DFT results

Q: What does r²SCAN ΔSCF on r²SCAN+rVV10 geometries give for a surface O atom (bonded to Si, and to Al of the adsorbate; 0.4 Å below the adsorbate-free surface's top heavy atom) beside the adsorbed product of the step O-AlCl2* + NH3 → O-AlCl(NH2)* + HCl (earlier: AlCl3 monomer binds at O-H and loses Cl as HCl) on α-cristobalite SiO2 (101) with silanol number α_OH = 4.9 nm⁻² (single silanols) (at a coverage of 0.61/nm²) (remark: its lab check passed, but had no case like this; the product may have lower forms)?
A: The O 1s binding energy (referenced to the vacuum level of the adsorbate-free surface, calibrated to one measured line) is 537.04 eV, the ΔBE(O 1s) vs. the substrate peak is -0.93 eV, the ΔBE_initial(O 1s) vs. substrate peak is -0.87 eV and the final-state component of the O 1s CLS (referenced to the substrate line) is -0.06 eV.